LDA on r2SCAN+rVV10 geometries run on vacuum-separated Hf0.5Zr0.5O2 (110) slab containing 6 cation planes and constructed from the tetragonal structure (space group P42/nmc), indexed on a 3.6 × 3.6 × 5.2 Å cell, Hf and Zr in alternate planes, at -3% biaxial strain, bare (remark: not checked against measurements; it may have no barrier to the lower form; only metastable) finished: surface energy (mean of both faces, relative to the equally strained crystal) = 2.0 J m⁻², energy above the unstrained bulk P21/c phase = 629.8 meV per cation, magnitude of the vacuum-level offset between the two faces = 0.00 eV
RPBE//rev-vdW-DF2 run on CHCHCCO* → CHCHC* + CO* on Ir(111) (remark: not checked against measurements) finished: Δ_rE for separately adsorbed species = -0.99 eV
DD-RSH-CAM run on tellurantimony (Sb2Te3), nitrogen-on-tellurium substitution, on the 6c site with 3 Sb neighbours at a mean 3.00 Å (remark: this method missed its lab check) finished: most positive stable charge = 0.00 e, lowest stable charge state = -1 e
r2SCAN run on WSi2 [I4/mmm, tetragonal], Ta dissolved, rich limits set by the pure elements or spontaneous vacancies, ignoring other compounds (remark: this method missed its lab check; may not be converged with the cell's size; this route is in doubt) finished: W-rich equilibrium activation enthalpy of diffusion via V_W, with its most stable site as the zero of energy = 10.43 eV, activation energy for W-vacancy-mediated diffusion at equilibrium under Si-rich conditions, referenced to the most stable site = 9.49 eV